Simulation summary

## MnTcF₆ (Fm3̄m), ferromagnetic configuration
PBEsol results
conduction-band effective mass: 3.54 m₀

## MgNa₂SnS₄ (I4̄), using the MgNa₂SnSe₄ cell parameters
PBEsol results
conduction-band effective mass: 0.32 m₀

## α-rhombohedral boron, [112̄0] axis strained uniaxially by -0.8%
PBEsol results
remark: doubtful: two programs disagree under PBEsol
conduction-band effective mass: 1.31 m₀
observed: unstrained B (β-rhombohedral, R-3m): electron mass = 4.5 m_e

## NaLiBeGeSe₄ (I4̄)
revTPSS results
conduction-band effective mass: 0.68 m₀

## LaSn₂BiO₆ (R3̄)
PBEsol results
conduction-band effective mass: 0.99 m₀

## pyrochlore Lu₂Pt₂O₇, -1.2% isotropic strain within the (111) plane
PBEsol results
conduction-band effective mass: 1.13 m₀

## Ba2PbTiO6 (Fm-3m), +2% biaxial strain in the (001) plane
GLLB-SC results
remark: doubtful
conduction-band effective mass: 0.42 m₀

## chromium diphosphide (P6̄m2)
r²SCAN results
remark: doubtful: the gap is so narrow that the bands may be inverted
conduction-band effective mass: 0.56 m₀

## C₁₇H₁₅NO₄ (P1)
r2SCAN+D3(BJ) results
conduction-band effective mass: 4.52 m₀

## CdSnO₂ (Pmm2)
r2SCAN+D3(BJ) results
conduction-band effective mass: 0.27 m₀

## Al2TaNbO8 (Cm), -3% biaxial strain in the (100) plane
PBEsol results
remark: doubtful
conduction-band effective mass: 1.67 m₀

## PbMg₂Se₂Te (Immm), [001] axis strained uniaxially by +0.75%
GLLB-SC results
conduction-band effective mass: 0.36 m₀

## CsNa₂As (Fm3̄m)
HSE06 results
conduction-band effective mass: 0.11 m₀

## scheelite-type barium molybdate (I4₁/a)
r²SCAN results
remark: doubtful
conduction-band effective mass: 2.51 m₀

## La₂ScAlO₆ (C2/m)
vdW-DF2 results
conduction-band effective mass: 3.29 m₀

## Na₂CuCl₃ (I4/mmm)
LDA results
conduction-band effective mass: 0.37 m₀

## 3R-ScCuO₂
PBEsol+U results
conduction-band effective mass: 0.76 m₀

## B₇N₄P₃ (I4̄m2), [100] axis strained uniaxially by +3%
GFN1-xTB (tight binding) results
conduction-band effective mass: 1.84 m₀

## RbKCdO₂ (I4mm), +1.5% isotropic strain within the (001) plane
LDA results
conduction-band effective mass: 0.61 m₀

## BaSrCu₂O₈ (P1)
PBEsol results
remark: doubtful
conduction-band effective mass: 1.67 m₀

## cadmium metaborate (I4/m), [001] axis strained uniaxially by -1.2%
r²SCAN results
conduction-band effective mass: 0.58 m₀

## Ag₂Li₂TiS₄ (I4̄2m)
PBEsol results
conduction-band effective mass: 1.33 m₀

## Mg5TeSe4 (Immm), +1% biaxial strain in the (100) plane
PBEsol results
remark: doubtful
conduction-band effective mass: 0.28 m₀

## C6H8B2O4 (P-1), -1.2% biaxial strain in the (010) plane
rVV10 results
conduction-band effective mass: 1.68 m₀

## cesium hexafluorostannate (Fm3̄m)
PBEsol results
conduction-band effective mass: 0.72 m₀

## SbGaO₂S (P4mm)
PBEsol results
conduction-band effective mass: 0.30 m₀

## Cu₄Zn₂SiGeS₈ (C2), [010] axis strained uniaxially by +2%
r²SCAN results
conduction-band effective mass: 0.25 m₀

## Cu₂GaVS₄ (I4̄)
r²SCAN results
conduction-band effective mass: 1.75 m₀

## BaSrZr2O6 (Amm2)
WC results
conduction-band effective mass: 0.48 m₀

## ScSnIO₆ (P312)
r²SCAN results
conduction-band effective mass: 0.61 m₀

## dicalcium silicate (P2₁/m)
TM results
conduction-band effective mass: 0.51 m₀

## Ga₂Al₃AsSb₄ (Cm), [010] axis strained uniaxially by -1%
HLE17 results
conduction-band effective mass: 0.06 m₀